Computed values

DFT (r2SCAN) gives N_i diffusion in β-Ga2O3 (space group #12) (path: the lowest for long-range travel along one line, charge +3) (remark: a rival form or path lies close; it may have changed its form; not checked against measurements) a migration energy at +2% biaxial strain in the (001) plane of 0.541 eV.

DFT (r2SCAN) gives Pd_i diffusion in baddeleyite-type HfO2 (path: the lowest for long-range travel within one plane, charge 0) (remark: a rival form or path lies close; it may have changed its form; not checked against measurements) a migration energy at +2% biaxial strain in the (001) plane of 2.143 eV.

DFT (r2SCAN) gives vacancy-mediated boron diffusion on the lanthanum sublattice in hexagonal La2O3 (path: the lowest for long-range travel within one plane, charge -3) (remark: a rival form or path lies close; it may have changed its form; not checked against measurements) a migration energy at +2% biaxial strain in the (001) plane of 1.845 eV.

DFT (r2SCAN) gives vacancy-mediated carbon diffusion on the oxygen sublattice in alpha-Al2O3 (space group #167) (path: the lowest for long-range travel, charge -2) (remark: a rival form or path lies close; it may have changed its form; not checked against measurements) a migration energy at +2% biaxial strain in the (001) plane of 4.479 eV.

DFT (r2SCAN) gives F_i diffusion in α-quartz SiO2 (space group #154) (path: the lowest for long-range travel along one line, charge -1) (remark: a rival form or path lies close; it may have changed its form; not checked against measurements) a migration energy at +2% biaxial strain in the (001) plane of 0.364 eV.

DFT (r2SCAN) gives H_i diffusion in 4H-SiC (path: the lowest for long-range travel within one plane, charge +1) (remark: a rival form or path lies close; it may have changed its form; not checked against measurements) a migration energy at +2% biaxial strain in the (001) plane of 0.663 eV.